{"compound": "hydroxylated monoclinic HfO2(-111), with 2.3 terminal OH and 2.3 bridging OH per nm²", "system": "reaction O-H* + RuO4 → O-RuO3(OH)*, 1.31 nm² cell, gas at 10 Pa", "method": "transition-state theory on ωB97M-V//r2SCAN+rVV10", "remark": "r2SCAN+rVV10 missed its lab check on sticking probabilities; a lower path may exist; its electronic state is in doubt; the adsorbed and transition states count from slightly different forms of the surface; the reference surface relaxed to a lower form; the surface rearranged as it relaxed", "Arrhenius activation energy of the reaction from the adsorbed state (250 °C) [eV]": 1.22, "log10 of the rate constant of the reaction from the adsorbed state in s⁻¹ (250 °C)": 1.4, "log10 of the forward rate per site in s⁻¹, ignoring the reverse reaction (250 °C)": -2.3}
{"compound": "clean cobalt (0001) surface", "system": "reaction [C2H3O2]* + CoCp2 → C5H5* + [C2H3O2]Co(C5H5)* (CoCp2 = bis(cyclopentadienyl)cobalt) at a full inhibitor layer of acetic acid (bound by AcOH → C2H3O2* + ½ H2; 6.8 per nm²), 1.47 nm² surface unit cell", "method": "rev-vdW-DF2//r2SCAN+rVV10", "remark": "not checked against measurements; a structure isn't fully relaxed; from a constrained structure, not a true saddle; its electronic state is in doubt", "activation barrier (from the adsorbed state) [eV]": 4.05}
{"compound": "clean ruthenium (0001) surface", "system": "reaction Ru(EtCp)2 → C14H17Ru* + H* (by C-H scission; Ru(EtCp)2 = bis(ethylcyclopentadienyl)ruthenium) at a full inhibitor layer of benzoic acid (bound by PhCOOH → C7H5O2* + ½ H2; 1.9 per nm²), in-plane cell area 1.57 nm², pressure of the gas 10 Pa", "method": "transition-state theory on rev-vdW-DF2//r2SCAN+rVV10", "remark": "not checked against measurements; the inhibitors move aside, over an unknown barrier; with estimated vibrations", "Arrhenius activation energy of the reaction from the adsorbed state (250 °C) [eV]": 1.40, "log10 of the rate constant of the reaction from the adsorbed state in s⁻¹ (250 °C)": -0.7, "log10 of the reverse rate constant in s⁻¹ (250 °C)": 11.8, "log10 of the reaction probability per collision (250 °C)": -12.0}
{"compound": "clean TiC (100) facet", "system": "reaction [C4H9S]* + Ru(tmm)(CO)3 → [C4H9S]Ru(tmm)(CO)2* + CO (Ru(tmm)(CO)3 = tricarbonyl(trimethylenemethane)ruthenium) at a full inhibitor layer of butanethiol (bound by BuSH → C4H9S* + H*; 2.5 per nm²), 1.21 nm² surface unit cell", "method": "optB88-vdW//r2SCAN+rVV10", "remark": "not checked against measurements", "reaction energy (from the separated reactants to the adsorbed products) [eV]": -0.70, "reaction energy (from the separated reactants to the separated products) [eV]": 0.10}